Crystal  Space group  System  Functional  Remark  Result
Hf  P63/mmc  cleavage on the (0001) plane, cut between atomic planes 2.52 Å apart  PBEsol on rescaled r2SCAN geometries  not checked against measurements; may be of another magnetic state  relaxed W$_{sep}$ (1×1 cell, total for the two surfaces) 3.81 J m⁻²; rigid W$_{sep}$ (both faces together, unrelaxed) 4.05 J m⁻²; peak cohesive stress in unrelaxed cleavage, approximated by the stress at r2SCAN's peak-stress opening 20.5 GPa
HfO$_2$ on Si(110) with an interfacial SiO$_2$ layer  -  O atom (bonded to 2 Si at 1.68 to 1.75 Å and 1 Hf at 2.20 Å; 4.4 Å from the defect's centre; 1.9 Å into the amorphous SiO2 from the SiO2/HfO2 interface nearest the channel's upper face) at an O vacancy (charge +2; 0.6 Å into the amorphous SiO2 from the SiO2/HfO2 interface nearest the channel's upper face) in a stack  PBEsol ΔSCF on HSE06 geometries  atoms' shifts narrowly missed their lab check; one small model of the interface; includes a wider rearrangement of the stack; a final state kept from drawing electrons into an empty level  O 1s BE shift vs. the mean BE inside defect-free a-SiO$_2$ on the channel's top surface 1.60 eV; initial-state contribution to the O 1s core-level shift, referenced to the mean line in the defect-free amorphous SiO$_2$ on the channel's upper face 1.98 eV; final-state effect on the O 1s core-level shift relative to the mean O 1s line of pristine amorphous SiO$_2$ on the channel's upper face -0.38 eV
alpha-quartz silicon(IV) oxide  P3$_2$21, trigonal  magnesium-copper pair (Mg$_{Si}$–Cu$_{i}$), charge +2, spin 3/2, about C1 symmetry, nucleus: O with 1 Si at 1.62 Å, 1 Mg at 1.91 Å and 1 Cu at 1.92 Å, 3.24 Å from the atom with the most spin  HSE06  -  ¹⁷O A-tensor eigenvalue of smallest magnitude -10.4 MHz; oxygen-17 hyperfine interaction tensor eigenvalue with the middle absolute value -11.4 MHz; ¹⁷O principal hyperfine coupling constant (largest in magnitude) -26.5 MHz; core-polarisation term of the isotropic ¹⁷O HFCC 4.36 MHz
H-terminated Ge(111) (one H per surface Ge atom)  -  etch step (*Ge)SiHCl2 + HCl(g) → *GeH + SiHCl3(g) (HCl breaking the last Si-Ge back bond), 1.25 nm² cell  r2SCAN+rVV10  this method missed its lab check on barriers  E$_{act}$ (adsorbed reactants → TS) 1.47 eV; ΔE‡ measured from the separated reactants 1.27 eV; backward activation energy E$_a$,b (adsorbed products as reference) 1.99 eV; overall reaction barrier, taken as the greatest climb from any state to a later one on the energy profile including desorption 1.47 eV
RuH$_2$(PF$_3$)$_4$* dissociation to RuH$_2$(PF$_3$)$_3$* and PF$_3$* on Al-precovered, Al-terminated RuAl(100) (14.9 added atoms/nm²)  -  1.61 nm² cell  r2SCAN+rVV10//rev-vdW-DF2  the same calculation in rev-vdW-DF2 missed its lab check on clean surfaces' barriers; the layer is metastable  activation barrier relative to the adsorbed reactant 0.71 eV; transition-state energy referenced to the vapour-phase reactant 0.04 eV
3C-SiC  F-43m  O on C's site next to O on C's site, 3C polytype, charge +2, Cs symmetry, atom: the defect's O with the shorter distance to its nearest Si, with 3 Si as neighbours  RPBE at r2SCAN's lattice  -  highest local vibrational mode (LVM) frequency with only this atom allowed to move 531 cm⁻¹
trisilicon tetranitride  P31c, trigonal  α-Si3N4-type structure, in tension along [0001], other stresses relaxed  PBEsol  -  Cauchy stress at 30% tensile strain 56.1 GPa; Cauchy stress at 32.5% tensile strain 49.4 GPa
the gas-phase dissociative ionization e⁻ + Cr(CO)4(PMe3) → Cr(CO)4⁺ + PMe3 + 2 e⁻  -  -  B2GP-PLYP-D3(BJ)//ωB97X-D3(BJ)  not checked against measurements; a ground state's spin is unsure  minimum energy thermochemically required for the reaction at 0 K 10.21 eV
slab of Si$_{0.5}$Ge$_{0.5}$(100)-(2×1) with one Cl at each end of every surface dimer  -  recoil ejection of GeCl from the surface, kick along the outward normal to the group GeCl as a whole, which has 3 Ge-Si bonds to the surface and whose Ge lies 2.09 Å below the highest atom, 1.22 nm² cell at 0 K, one trajectory after a recoil of 7.903 eV  r2SCAN molecular dynamics  -  normal kinetic energy of GeCl at 14.89 fs 6.97 eV; normal kinetic energy of GeCl at 30.23 fs 5.11 eV; normal kinetic energy of GeCl at 47.64 fs 3.33 eV; normal kinetic energy of GeCl at 72.06 fs 2.31 eV; normal kinetic energy of GeCl at 95.91 fs 1.75 eV; normal kinetic energy of GeCl at 127.71 fs 1.22 eV
gas-phase ligand exchange between AlHF$_2$ and SiH$_4$ to form AlH$_2$F and SiH$_3$F  -  -  PW6B95-D3(BJ)//ωB97X-D3(BJ)  not checked against measurements  ΔH$_{rxn}$ at 298 K 61.4 kJ mol⁻¹
a-In-Zn-O (cation ratio In:Zn = 1:5)  -  Zn atom (bonded to 4 O; 2.75 Å from the defect) at an O vacancy (charge +2; the missing O was bonded to 1 In and 3 Zn; nearest metals Zn at 2.4 Å, Zn at 2.5 Å, Zn at 2.7 Å, Zn at 3.1 Å and In at 3.1 Å)  r²SCAN  such values missed their lab check; a learned potential made the glass; includes a lasting rearrangement of the glass; the sign means little, as η is near 1  nuclear quadrupole coupling constant C_Q of ⁶⁷Zn -31.7 MHz; η (EFG) 0.90
one adsorbed Os atom on an Rh(100) substrate  -  -  r2SCAN+rVV10  the program warned about an electronic state  adatom–surface-atom exchange energy -0.766 eV
gas-phase oxidative addition Ir(EtCp)(CO) + CH3OH → IrH(CH3O)(EtCp)(CO)  -  -  transition-state theory with Eckart tunneling on ωB97M-V//ωB97X-D3(BJ)  this method missed its lab check on rates; needs a change of spin, so may be far slower; overstated, as the saddle lies below the reactants; may be far slower at low pressure; a path in another spin may be far faster; strong spin-orbit coupling is left out  log10 of the ratio of the singlet-path reaction rate to the collision rate at 100 °C in the high-pressure limit -1.5; log10 of the ratio of the singlet-path reaction rate to the collision rate at 200 °C in the high-pressure limit -2.5; log10 of the ratio of the singlet-path reaction rate to the collision rate at 300 °C in the high-pressure limit -3.2; log10 of the ratio of the singlet-path reaction rate to the collision rate at 400 °C in the high-pressure limit -3.6
an extra Ti atom in amorphous Al2O3  -  charge 0, mean over cells  r²SCAN  a learned potential made the glass  Ti Bader charge, transition-state configuration of migration 1.16 e; total magnetisation at the diffusion saddle point 2 μB; nearest-neighbor distance of Ti at the transition state of migration 2.06 Å; strain energy of the glass at the transition state of migration 8.01 eV
polar orthorhombic (Pca21) Hf0.75Zr0.25O2 with Ti on 6.25% of the cation sites  -  stress-free, one quasi-random Hf23Zr7Ti2O64 cell  PBEsol  not checked against measurements  mean electronic dielectric constant 5.38
tin(IV) oxide  P4$_2$/mnm, tetragonal  rutile-type structure, in tension along [001], other stresses relaxed  r²SCAN  -  energy relative to the unstrained structure at 1% tensile strain 1.2 meV per atom; energy relative to the unstrained structure at 2.5% tensile strain 7.3 meV per atom; energy relative to the unstrained structure at 5% tensile strain 27.5 meV per atom; energy relative to the unstrained structure at 7.5% tensile strain 58.0 meV per atom; energy relative to the unstrained structure at 10% tensile strain 97.0 meV per atom; energy relative to the unstrained structure at 12.5% tensile strain 142.5 meV per atom